Simulation summary

Crystal & Symmetry & Case & Method & Remark & Result & experiment \\
\hline
HfMoS4 & - & sheet & optB86b-vdW & doubtful & net moment 0.00 μB per atom & - \\
SnSeS & P$\bar{3}$m1 & - & PBE+D3(BJ) & - & elastic constant C33 29.97 GPa; elastic constant C44 11.12 GPa; Poisson's ratio (Hill average) 0.245 & - \\
Te$_3$MoO$_{12}$ & Pmm2 & - & LDA & doubtful: it includes the strain energy of another functional's geometry & energy of formation -1.01 eV per atom & - \\
MoSeTe & P6$_3$mc & (0001) biaxial strain, ε$_∥$ = +1%, ε$_⊥$ = 0 & GW (G0W0 from PBE) & - & calculated smallest direct gap 1.548 eV & - \\
ordered Cd$_{0.5}$Hg$_{0.5}$S & P3m1 & - & PBEsol & - & lattice constant a 4.150 Å; lattice constant c 6.751 Å; density 6.220 g/cm³; mean distance to the nearest neighbour 2.534 Å; shortest distance from Hg to its first shell of neighbours 2.544 Å; longest distance from Hg to its first shell of neighbours 2.552 Å & - \\
NbVWS$_8$ (niobium vanadium tungsten sulfide) & Cm & - & PBEsol & - & density 3.298 g/cm³; mean distance to the nearest neighbour 2.189 Å; lattice constant a 22.51 Å; lattice constant b 4.470 Å; lattice constant c 5.847 Å; β of the conventional cell 90.26 ° & - \\
TiO$_2$ (titanium oxide) & Pa$\bar{3}$ & same cell size and shape as SnO$_2$ & PBEsol & - & calculated smallest direct gap 1.455 eV & unstrained TiO2 (anatase, I41/amd): smallest direct gap = 3.5 eV \\
ordered HgSe$_{0.5}$S$_{0.5}$ & P$\bar{4}$m2 & (100) in-plane biaxial strain of -2.4% & PBE & without LO-TO splitting & top optical phonon 217 cm⁻¹ & - \\
Zn$_3$SeTe$_2$ & P6$_3$mc & - & PBE0@PBE & - & calculated band gap 2.05 eV & - \\
ordered ZnSe$_{0.5}$Te$_{0.5}$ & P2 & - & Stillinger-Weber (force field) & doubtful: it relaxed to a cell whose proportions differ from the given one's by over 8% & lowest optical phonon at the zone centre (negative if imaginary) 46.07 cm⁻¹ & - \\
Ti$_4$CN$_3$ & Cmmm & - & revTPSS & doubtful: it includes the strain energy of another functional's geometry & energy of formation -1.65 eV per atom & - \\
Cs$_6$OCl$_4$ & R$\bar{3}$c & under uniaxial strain of -1.6% in the [11$\bar{2}$0] direction & PET-OMAD-S (machine-learned potential) & - & energy relative to the unstrained cell 0.493 meV/atom; uniaxial stress, positive in tension -0.268 GPa & - \\
Zr$_2$SnGeO$_8$ & I$\bar{4}$2m & - & PBE & - & shear modulus (Hill average) 60.65 GPa; Young's modulus (Hill average) 164.1 GPa; elastic constant C11 353.1 GPa; elastic constant C12 150.8 GPa; elastic constant C13 107.0 GPa & - \\
Ba$_2$TiSnO$_6$ (barium titanium tin oxide) & Pmm2 & (100) in-plane biaxial strain of -2.4% & GLLB-SC & - & calculated smallest direct gap 4.439 eV & - \\
calcite-type ScBO$_3$ & - & same cell size and shape as InBO$_3$ & HSE06 & - & calculated band gap 6.07 eV & - \\
W$_3$MoGeSi$_7$ & Imm2 & - & PET-OMat-S (machine-learned potential) & - & lowest optical phonon at the zone centre (negative if imaginary) 145.9 cm⁻¹ & - \\